First-principles data

Bi2TeF4 (space group R-3m) / HSE06 hybrid DFT / theoretical least direct gap: 2.31 eV
Sb2OSeS (space group No. 12) / HSE06+D3 / theoretical least direct gap: 1.43 eV / theoretical band gap with spin-orbit coupling: 1.34 eV / density: 5.80 g/cm³ / energy above competing phases: 3 meV/atom
Mg2InSbTe2 (space group R3m) / HSE06 hybrid DFT / theoretical least direct gap: 1.34 eV
In3AsSe3 (space group No. 8) / HSE06 hybrid DFT / theoretical least direct gap: 0.93 eV
KNaCaSiS4 (space group No. 3) / HSE06 hybrid DFT / theoretical least direct gap: 4.04 eV / density: 2.22 g/cm³ / energy above competing phases: 46 meV/atom
strontium carbodiimide (space group No. 62) / r2SCAN+rVV10 / theoretical least direct gap: 4.35 eV
chalcopyrite CuGaS2 (space group I-42d) / HSEsol / theoretical least direct gap: 2.20 eV / density: 4.47 g/cm³ / energy above competing phases: -115 meV/atom [experiment: band gap = 2.4 eV (chalcopyrite, 300 K), density = 4.2 g/cm³ (gallite)]
TaV3O10 (space group P4/n) / HSE06 hybrid DFT / theoretical least direct gap: 2.52 eV
K2Hf3O6(O2) (space group P21/m) / r2SCAN0 / theoretical least direct gap: 6.03 eV / density: 6.46 g/cm³ / energy above competing phases: 57 meV/atom
stannite-type Cu2HgGeS4 / HSE06 hybrid DFT / theoretical least direct gap: 1.09 eV [experiment: Cu2HgGeS4 (high-temperature orthorhombic, Pmn21): band gap = 1.6 eV]
RhIrSe3 (space group No. 148), no spin / r2SCAN+rVV10 / theoretical least direct gap: 0.57 eV
Ga5Si2As5 (space group P-421c) / r2SCANh / theoretical least direct gap: 1.82 eV / theoretical band gap with spin-orbit coupling: 1.58 eV / density: 4.69 g/cm³ / energy above competing phases: 110 meV/atom
K2Ti3O7 (space group No. 11) / r2SCAN+U / theoretical least direct gap: 3.75 eV
Ca3YCoHf5Ti6O28 (space group No. 1) / HSE06 hybrid DFT / theoretical least direct gap: 4.24 eV / theoretical band gap with spin-orbit coupling: 4.16 eV
MgCd5As4 (space group No. 73) / HSE06 hybrid DFT / theoretical least direct gap: 0.40 eV
CoRhSe3 (space group No. 33) / HSE06 hybrid DFT / theoretical least direct gap: 0.32 eV
Fe3RuS8 (space group No. 10) / HSE06 hybrid DFT / theoretical least direct gap: 2.26 eV
β-gallium sesquiselenide / HSE06 hybrid DFT / theoretical least direct gap: 2.10 eV / theoretical band gap with spin-orbit coupling: 2.03 eV / density: 4.90 g/cm³ / energy above competing phases: -16 meV/atom [experiment: band gap = 1.98 eV (β, 300 K, electrical), band gap = 2.04 eV (β, 77 K, indirect, electroabsorption)]
HfZrTa2O9 (space group No. 6) / HSE06 hybrid DFT / theoretical least direct gap: 5.01 eV / density: 7.09 g/cm³ / energy above competing phases: 6 meV/atom
SrGd2O4 (space group Pnma) / HSE06 hybrid DFT / theoretical least direct gap: 5.07 eV
TlErSe2 (space group R-3m) / HSE06 hybrid DFT (remark: 4f levels left out) / theoretical least direct gap: 2.54 eV / theoretical band gap with spin-orbit coupling: 1.50 eV
NaCu3TiSe4 (space group P-43m) / HSE06 hybrid DFT / theoretical least direct gap: 2.80 eV / density: 4.65 g/cm³ / energy above competing phases: -20 meV/atom
MgZnTe2 (space group P-4m2) / HSE06 hybrid DFT / theoretical least direct gap: 2.55 eV
TiWO5 (space group No. 129) / HSE06 hybrid DFT / theoretical least direct gap: 3.39 eV / theoretical band gap with spin-orbit coupling: 3.31 eV / density: 5.31 g/cm³ / energy above competing phases: 53 meV/atom
CsZnBrCl2 (space group No. 62) / HSE06 hybrid DFT / theoretical least direct gap: 5.16 eV
Si2(CN2)N2 (space group No. 41) / PBE0 / theoretical least direct gap: 6.61 eV / density: 2.23 g/cm³
Ti2Nb3Co4CuGe5 (space group No. 119) / HSE06 hybrid DFT / theoretical least direct gap: 1.08 eV
Na2TaNbO4 (space group No. 51) / HSE06 hybrid DFT / theoretical least direct gap: 2.50 eV
In2AsP (space group No. 122) / HSE06 hybrid DFT / theoretical least direct gap: 0.84 eV / density: 5.15 g/cm³ / energy above competing phases: 4 meV/atom
Cu4Ge2HI4Br (space group No. 164) / HSE06+D3 / theoretical least direct gap: 0.21 eV / theoretical band gap with spin-orbit coupling: 0.00 eV / density: 5.56 g/cm³ / energy above competing phases: 33 meV/atom
Li3Ti4SbO12 (space group No. 146) / HSE06 hybrid DFT / theoretical least direct gap: 4.64 eV / theoretical band gap with spin-orbit coupling: 4.49 eV
Mg2Hg2Te3I2 (space group No. 115) / HSE06 hybrid DFT / theoretical least direct gap: 0.92 eV